We ran HSE06 on C₄H₇Cl₃O in #14 and found that its calculated energy gap is 5.21 eV.

When Sr4As in Pm-3m is calculated with r2SCAN+rVV10, the average Bader charge of Sr is 0.56 e and the average Bader charge of As is -2.22 e.

We ran r2SCAN on TaW in Pm-3m and found that its optical dielectric constant (real part, 633 nm) is -3.2 and its imaginary part of the relative permittivity at 633 nm is 15.

When GeInLaS₄ in #4 is calculated with r2SCAN+rVV10, the formation energy relative to the convex hull is 126 meV atom⁻¹, the cohesive energy is 4.50 eV atom⁻¹ and the calculated density is 4.16 g/cm³.

We ran r2SCAN on CrCuGa₂ in #123 and found that its wavelength of the dip in R(λ) is 720 nm and its reflectance at the dip is 52 %.

We ran r2SCAN on Al₃Hf₂Zn in #194 and found that its mean ε2 over 800–2500 nm (interband only, no Drude term) is 37.

When Na2SrAg2As2 in R-3m is calculated with r2SCAN, the imaginary part of the interband dielectric function at 0.5 eV is 5.1, the imaginary part of the interband dielectric function at 0.75 eV is 4.1, the imaginary part of the interband dielectric function at 1 eV is 3.4, the imaginary part of the interband dielectric function at 1.25 eV is 3.7, the imaginary part of the interband dielectric function at 1.5 eV is 5.0 and the imaginary part of the interband dielectric function at 2 eV is 6.2.

When C₆H₁₉N₇O₄ in #2 is calculated with r2SCAN+rVV10, the C 2p PDOS per atom integrated over occupied states is 2.2, the barycentre of the filled part of the C 2p band referenced to the valence band edge E_v is -5.27 eV, the H 1s PDOS per atom integrated over occupied states is 0.6, the barycentre of the filled part of the H 1s band referenced to the valence band edge E_v is -6.29 eV, the O 2p PDOS per atom integrated over occupied states is 4.7 and the barycentre of the filled part of the O 2p band referenced to the valence band edge E_v is -2.59 eV.

When Mg₁₄MnNiO₁₆ in #47 is calculated with r2SCAN+U, the ratio of bulk modulus to shear modulus is 1.33, the speed of longitudinal sound waves is 9.29 km s⁻¹, the shear-wave speed c_s is 5.70 km s⁻¹, the mean sound velocity v_m is 6.29 km s⁻¹, the θ_Debye is 887 K and the glass limit of κ_lat is 2.6 W m⁻¹ K⁻¹.

We ran r2SCAN on Ir₅La in #191 and found that its plasma frequency ω_p is 5.11 eV, its r.m.s. Fermi speed is 3.79 ×10⁵ m/s, its product of resistivity and mean free path is 7.87 ×10⁻¹⁶ Ω m², its lowest free-carrier plasma energy is 4.57 eV, its Drude plasma energy (maximum over directions) is 6.04 eV and its best-axis ρλ is 5.88 ×10⁻¹⁶ Ω m².

We ran r2SCAN on SrUS2F in P4/nmm and found that its E_form is -2.67 eV atom⁻¹.

When AlNi₅ in #189 is calculated with r2SCAN, the 400–700 nm absorption cross section per volume of a sphere in water in the small-particle limit is 19 μm²/μm³ and the 700–1350 nm absorption cross section per volume of a sphere in water in the small-particle limit is 4.0 μm²/μm³.

We ran r2SCAN on F₅HfLi in #15 and found that its E_form is -3.78 eV atom⁻¹.

We ran r2SCAN shifted to the HSE06 gap on K4Pu3ZrO12 in Im-3m and found that its direct absorption coefficient at 589 nm is 0.00 per μm and its photovoltaic efficiency limit of a 0.5 μm film from direct optical transitions is 7.4 %.

We ran r2SCAN on Cu₄Ge₄Sc₂Y in #71 and found that its Ge 4s PDOS per atom integrated over occupied states is 1.4, its barycentre of the filled part of the Ge 4s band referenced to the Fermi energy is -9.24 eV, its Ge 4p PDOS per atom integrated over occupied states is 3.4 and its barycentre of the filled part of the Ge 4p band referenced to the Fermi energy is -3.23 eV.

We ran r2SCAN on BaC₂MgO₆ in #167 and found that its ratio of bulk modulus to shear modulus is 2.68, its speed of longitudinal sound waves is 5.52 km s⁻¹, its shear-wave speed c_s is 2.76 km s⁻¹, its mean sound velocity v_m is 3.09 km s⁻¹, its θ_Debye is 400 K and its glass limit of κ_lat is 1.2 W m⁻¹ K⁻¹.

We ran r2SCAN on Ca5Ni17Ge8 in Amm2 and found that its nearest-neighbour bond length d(Ni–Ge) is 2.31 angstrom, its Ni–Ni nearest-neighbor distance is 2.41 angstrom and its nearest-neighbour bond length d(Ca–Ni) is 2.80 angstrom.

When Al₂Co₂Mn₂PtRh in #115 is calculated with r2SCAN, the E_form is -0.65 eV atom⁻¹.

We ran r2SCAN on LiGaGe in P63mc and found that its shear modulus of elasticity is 47.9 GPa, its modulus of elasticity in tension is 114 GPa, its negative ratio of transverse to axial strain is 0.19, its calculated density is 4.85 g/cm³, its K is 60.5 GPa and its universal anisotropy factor A_U is 0.12. Experimentally, it has a density of 4.84 g/cm³ (hexagonal, from lattice constants).

When CeK₃Se₆Sn₂ in #12 is calculated with r2SCAN+rVV10, the density of states at the Fermi level with spin-orbit coupling is 0.56 per eV per atom.

We ran r2SCAN on F₆Na₂Pu in #71 and found that its volume is 13.6 Å³ per atom.

We ran r2SCAN on Ba₂HfO₆Ti in #225 and found that its average Bader volume of Ba is 21.1 Å3, its average Bader volume of Hf is 9.8 Å3, its average Bader volume of Ti is 6.9 Å3 and its average Bader volume of O is 12.8 Å3.

We ran r2SCAN on CuGa₃La₂Rh₄ in #115 and found that its magnitude of the Cu quadrupole coupling constant is 6.11 MHz and its max. NQR freq. (Cu) is 3.06 MHz.

We ran r2SCAN on Nb₄SnTa₃ in #123 and found that its volume is 18.4 Å³ per atom.